* Sb4Se3Te3 [Immm], (100) surface, 8.5 Å film: LDA (remark: doubtful) average DOS within approximately ±0.2 eV of the Fermi level 0.379 states/eV per atom
* Ag2SnSeTe2 [Cmc2_1]: r²SCAN+SOC (remark: doubtful: the gap is so narrow that the bands may be crossed or inverted) calculated smallest valence-to-conduction band gap at the same k-point 0.127 eV